Simulation summary

GeSb2Se2Te2, Bi_Te (site 1 of 2) in a sheet, substituted fraction x = 1/8
functional: DFT (LDA)
remark: doubtful: it includes the strain energy of another functional's geometry
substitution energy: 0.69 eV

TlMo3Te3 in P63/m, Cd_Tl, substituted fraction x = 1/4
functional: DFT (PBE)
remark: doubtful: it includes the strain energy of another functional's geometry
substitution energy: 0.70 eV

InGaSe2, Pb substituting for Ga in a sheet, 1 in 9
functional: DFT (PBEsol)
substitution energy: 1.32 eV

GeSi3C3Sn in P3m1, In_Si (next to 3 C), substituted fraction x = 1/12
functional: DFT (LDA)
remark: doubtful: it includes the strain energy of another functional's geometry
substitution energy: -0.01 eV

Mg (magnesium) in Fm-3m, Au_Mg, substituted fraction x = 1/27
functional: PBEsol+D3(BJ)
remark: doubtful: it includes the strain energy of another functional's geometry
substitution energy: -1.07 eV

SnTaSe4 in P-3m1, I_Se (next to 3 Sn), substituted fraction x = 1/16
functional: PBE+D3(BJ)
substitution energy: 0.20 eV

orthorhombic zinc monoantimonide in Pbca, Sn_Sb, substituted fraction x = 1/16
functional: PET-OMat-S (machine-learned potential)
substitution energy: 0.45 eV

Sb2As2Se3Te3 in Cm, I substituting for Se (site 1 of 3), 1 in 9
functional: PBE+D3(BJ)
substitution energy: 0.34 eV

LiNa2SbO4 in P-6m2, In_Li, 1 in every 4, with -1% equibiaxial strain parallel to (0001) in the ordered crystal's frame
functional: DFT (PBEsol)
substitution energy: -0.83 eV

Cd4Se3Te in P4/mmm, Bi_Te, substituted fraction x = 1/4
functional: DFT (PBEsol)
remark: doubtful
substitution energy: 1.19 eV

Ge2BiSb3Te8 in P1, Ga substituting for Ge (site 2 of 2), 1 in 4
functional: DFT (PBE)
substitution energy: -0.30 eV

Pb2STe in R-3m, Se_S, substituted fraction x = 1/7
functional: DFT (PBEsol)
substitution energy: 0.03 eV

ZnSnO3 (zinc metastannate) in R32, Sb_Sn, substituted fraction x = 1/8
functional: PET-OMat-S (machine-learned potential)
substitution energy: 0.95 eV

Al4NiCoRu2 in R-3m, Mo_Ru, substituted fraction x = 1/8
functional: DFT (r2SCAN)
remark: doubtful: it includes the strain energy of another functional's geometry
substitution energy: 2.57 eV

Al2YN3 in P-3m1, Zr_Al, substituted fraction x = 1/8
functional: PET-OMat-S+D3(BJ) (machine-learned potential)
substitution energy: -1.08 eV

Al2O3 (alumina) in R3m, Si_Al (5-fold site), substituted fraction x = 1/14
functional: MACE-MPA-0 (machine-learned potential)
substitution energy: 2.16 eV

Ge5Si in P21, Bi_Si, substituted fraction x = 1/4
functional: DFT (PBE)
remark: doubtful: it includes the strain energy of another functional's geometry
substitution energy: 0.92 eV

In3GaTe2Se2 in P3m1, P substituting for Se (next to 3 Ga), 1 in 8
functional: PBE+D3(BJ)
substitution energy: 1.16 eV

AuAg3 in P63/mmc, Ni substituting for Au, 1 in 6
functional: PET-OMat-S (machine-learned potential)
substitution energy: 1.01 eV

Sb2Te3 (antimony telluride) in R-3m, Pb_Sb, 1-in-14 doping, with -1% equibiaxial strain parallel to (0001)
functional: revPBE+D3(BJ)
remark: doubtful: it includes the strain energy of another functional's geometry
substitution energy: -0.35 eV

Ru4GeSi3 in R3, As_Ge, substituted fraction x = 1/4
functional: SevenNet-0 (machine-learned potential)
substitution energy: 0.28 eV

Ba2LaNbO6 in C2/m, Sr substituting for La, 1 in 4
functional: DFT (PBEsol)
substitution energy: 3.52 eV

GaAs (gallium arsenide) in P3m1, Cd_Ga, substituted fraction x = 1/18
functional: DFT (PBEsol)
remark: doubtful: it includes the strain energy of another functional's geometry
substitution energy: 1.00 eV

β-gallium(II) sulfide, Se_S, substituted fraction x = 1/16
functional: PBEsol+D3
substitution energy: 0.38 eV

Al3BAs4 in P3m1, O_As (site 4 of 4), substituted fraction x = 1/16
functional: DFT (r2SCAN)
remark: doubtful
substitution energy: -1.45 eV

cubic Laves phase yttrium dialuminide, La_Y, substituted fraction x = 1/8
functional: MACE-MPA-0 (machine-learned potential)
substitution energy: 0.23 eV

Zr2GeSiO8 in I-4, Bi_Zr (site 1 of 2), substituted fraction x = 1/4
functional: MACE-MPA-0 (machine-learned potential)
substitution energy: 7.73 eV

HfSTe in P3m1, I_S, substituted fraction x = 1/9
functional: DFT (LDA)
remark: doubtful: it includes the strain energy of another functional's geometry
substitution energy: 1.01 eV

AlIn4P5 in I-4, Te_P (next to 4 In), substituted fraction x = 1/15
functional: WC
remark: doubtful: it includes the strain energy of another functional's geometry
substitution energy: 0.99 eV

FeTi2P2Cl2 in P1, Se substituting for P (4-fold site), 1 in 8
functional: DFT (PBEsol)
remark: doubtful: the cells may be in different spin or electronic states, so their differences needn't come from the stated change
substitution energy: -0.60 eV

CdCl2 (cadmium chloride) in P-4m2, In_Cd, substituted fraction x = 1/8
functional: r2SCAN+D3(BJ)
substitution energy: 1.10 eV

ZrHf2S3Se3 in P3m1, Cl_S (site 3 of 3), substituted fraction x = 1/12
functional: DFT (LDA)
remark: doubtful: it includes the strain energy of another functional's geometry
substitution energy: -0.26 eV